Computed values

According to r²SCAN+SOC, holes in monoclinic CdSiAsP [Cc, no. 9] has a thermopower S with 1e+18 carriers/cm³ at 600 K of 563 μV/K, a thermopower S with 1e+19 carriers/cm³ at 600 K of 372 μV/K, a thermopower S with 1e+20 carriers/cm³ at 600 K of 222 μV/K and a thermopower S with 1e+21 carriers/cm³ at 600 K of 118 μV/K.
At the HSE06+SOC level, electrons in YP3O9 [Cc] shows a thermopower S with 1e+18 carriers/cm³ at 600 K of -507 μV/K, a thermopower S with 1e+19 carriers/cm³ at 600 K of -311 μV/K and a thermopower S with 1e+20 carriers/cm³ at 600 K of -134 μV/K.
According to HSE06+SOC, holes in monoclinic BiInS3 [P2_1/m, no. 11] has a thermopower S with 1e+18 carriers/cm³ at 600 K of 723 μV/K, a thermopower S with 1e+19 carriers/cm³ at 600 K of 525 μV/K, a thermopower S with 1e+20 carriers/cm³ at 600 K of 327 μV/K and a thermopower S with 1e+21 carriers/cm³ at 600 K of 133 μV/K.
At the HSE06+SOC level, holes in monoclinic Ag2ZnSnTeS3 [Cm, no. 8] shows a thermopower S with 1e+18 carriers/cm³ at 600 K of 692 μV/K, a thermopower S with 1e+19 carriers/cm³ at 600 K of 494 μV/K, a thermopower S with 1e+20 carriers/cm³ at 600 K of 298 μV/K and a thermopower S with 1e+21 carriers/cm³ at 600 K of 113 μV/K.
At the r²SCAN+SOC level, electrons in AlSb [P42/mnm] (remark: The undoped crystal's own electrons and holes change the coefficient by 10 μV/K or more up to 10¹⁸ per cm³ at 900 K, and the second set's often at heavier doping and lower temperature too. Those values hang on the gap, and on giving electrons and holes the same relaxation time. r2SCAN usually makes a gap too narrow. HSE06 gives these bands a gap of 1.12 eV) shows a thermopower S with 1e+18 carriers/cm³ at 600 K of -485 μV/K, a thermopower S with 1e+19 carriers/cm³ at 600 K of -293 μV/K, a thermopower S with 1e+20 carriers/cm³ at 600 K of -143 μV/K and a thermopower S with 1e+21 carriers/cm³ at 600 K of -81 μV/K.
At the r²SCAN+SOC level, electrons in rhombohedral ScWN3 [R3c, no. 161] shows a thermopower S with 1e+18 carriers/cm³ at 600 K of -645 μV/K, a thermopower S with 1e+19 carriers/cm³ at 600 K of -447 μV/K, a thermopower S with 1e+20 carriers/cm³ at 600 K of -256 μV/K and a thermopower S with 1e+21 carriers/cm³ at 600 K of -111 μV/K.
According to r²SCAN+SOC, electrons in orthorhombic BaNb2O6 [Pbam, no. 55] has a thermopower S with 1e+18 carriers/cm³ at 600 K of -679 μV/K, a thermopower S with 1e+19 carriers/cm³ at 600 K of -481 μV/K, a thermopower S with 1e+20 carriers/cm³ at 600 K of -289 μV/K and a thermopower S with 1e+21 carriers/cm³ at 600 K of -132 μV/K.
According to HSE06+SOC, holes in YCrO4F [C2/m] (remark: The holes are so heavy that they may hop rather than move in bands, which the calculation assumes) has a thermopower S with 1e+18 carriers/cm³ at 600 K of 810 μV/K, a thermopower S with 1e+19 carriers/cm³ at 600 K of 611 μV/K, a thermopower S with 1e+20 carriers/cm³ at 600 K of 413 μV/K and a thermopower S with 1e+21 carriers/cm³ at 600 K of 210 μV/K.
At the HSE06+SOC level, electrons in trigonal BaTa2O6 [P-31m, no. 162] (remark: The electrons are so heavy that they may hop rather than move in bands, which the calculation assumes) shows a thermopower S with 1e+18 carriers/cm³ at 600 K of -872 μV/K, a thermopower S with 1e+19 carriers/cm³ at 600 K of -674 μV/K, a thermopower S with 1e+20 carriers/cm³ at 600 K of -475 μV/K and a thermopower S with 1e+21 carriers/cm³ at 600 K of -278 μV/K.
According to r²SCAN+SOC, electrons in monoclinic KSbO2 [C2/c, no. 15] has a thermopower S with 1e+18 carriers/cm³ at 600 K of -530 μV/K, a thermopower S with 1e+19 carriers/cm³ at 600 K of -333 μV/K, a thermopower S with 1e+20 carriers/cm³ at 600 K of -151 μV/K and a thermopower S with 1e+21 carriers/cm³ at 600 K of -41 μV/K.
According to HSE06+SOC, holes in Ca3ZnGe5O14 [P321] (remark: The holes are so heavy that they may hop rather than move in bands, which the calculation assumes) has a thermopower S with 1e+18 carriers/cm³ at 600 K of 805 μV/K, a thermopower S with 1e+19 carriers/cm³ at 600 K of 606 μV/K, a thermopower S with 1e+20 carriers/cm³ at 600 K of 408 μV/K and a thermopower S with 1e+21 carriers/cm³ at 600 K of 204 μV/K.
According to HSE06+SOC, electrons in cubic SiP2 has a thermopower S with 1e+18 carriers/cm³ at 600 K of 21 μV/K, a thermopower S with 1e+19 carriers/cm³ at 600 K of 21 μV/K, a thermopower S with 1e+20 carriers/cm³ at 600 K of 18 μV/K and a thermopower S with 1e+21 carriers/cm³ at 600 K of -30 μV/K.